When orthorhombic CsLuZnSe3 in #63 is calculated with r²SCAN + spin-orbit coupling, the valence spin splitting is 0.00 meV, the valence spin splitting coefficient α is 0.00 eV Å, the conduction spin splitting is 0.00 meV and the conduction spin splitting coefficient α is 0.00 eV Å. We ran r²SCAN + spin-orbit coupling on bloedite (Na2Mg(SO4)2·4H2O) and found that its valence spin splitting is 0.00 meV, its valence spin splitting coefficient α is 0.00 eV Å, its conduction spin splitting is 0.00 meV and its conduction spin splitting coefficient α is 0.00 eV Å.